{"formula": "orthorhombic HgSe3Zn2", "sg": "I212121", "xc": "PBEsol", "computed band gap [eV]": 0.00}
{"formula": "cubic FeO3Pb", "sg": "Pm-3m", "xc": "HSE12", "computed band gap [eV]": 0.00}
{"formula": "triclinic Cd2SSe4TeZn4", "sg": "P1", "xc": "B1WC", "computed band gap [eV]": 2.03}
{"formula": "MoN2", "sg": "P-6m2", "case": "at 16 GPa", "xc": "DD-RSH-CAM", "computed band gap [eV]": 1.31}
{"formula": "trigonal Cu3In2Mg", "sg": "P-3m1", "xc": "HSE06", "computed band gap [eV]": 0.00}
{"formula": "orthorhombic Cl3InLi2", "sg": "Immm", "xc": "r2SCAN", "computed band gap [eV]": 3.24}
{"formula": "orthorhombic Ga3Mg5Sr2", "sg": "Amm2", "xc": "BEEF-vdW", "computed band gap [eV]": 0.00}
{"formula": "trigonal Br6Mo", "sg": "P-31m", "case": "at 4.5 GPa", "xc": "rVV10", "computed band gap [eV]": 0.00}
{"formula": "tetragonal ordered CdS0.8Se0.2", "sg": "I-4", "xc": "HLE17", "computed band gap [eV]": 2.02}
{"formula": "tetragonal BiCaLi", "sg": "I4/mmm", "case": "on the lattice of CaMgBi", "xc": "HSE06", "computed band gap [eV]": 0.00}
{"formula": "cubic CuNV3", "sg": "Pm-3m", "case": "on the lattice of Co3CuN", "xc": "SOGGA11", "computed band gap [eV]": 0.00}
{"formula": "Mg2Y", "sg": "Fd-3m", "xc": "HSE06", "computed band gap [eV]": 0.00}